Simulation summary

- CrBrCl [Cmc21]: r²SCAN+rVV10 volume 24.4 Å³/atom
- RbCo(SeO4)2 [P-3]: r²SCAN+U volume 15.3 Å³/atom
- NiRhO(PO4) [C2/c]: r²SCAN+U volume 11.0 Å³/atom
- TbRhBi [F-43m]: r²SCAN volume 24.3 Å³/atom
- Rb2LiUH6 [Fm-3m]: r²SCAN volume 17.4 Å³/atom
- CNSeI [Pnma]: r²SCAN volume 28.3 Å³/atom
- RbV2S2F [P4/mmm]: r²SCAN volume 20.2 Å³/atom
- C3PO3N3 [R3m]: r²SCAN+D4 volume 15.6 Å³/atom